When a freestanding anatase-phase (I41/amd) TiO2 nanosheet with (100) faces and 8 cation layers (peroxo groups on both faces, from 3 extra O on each per 72 Å², 2×1 cell) is calculated with r²SCAN+rVV10 (remark: not checked against measurements; these methods wrongly put other TiO2 phases below rutile), the energy relative to the bulk rutile (P42/mnm) phase and free O2 at 0 K is 389.3 meV per cation and the energy of the crystal that it was cut from relative to the bulk rutile (P42/mnm) phase is -4.3 meV per cation.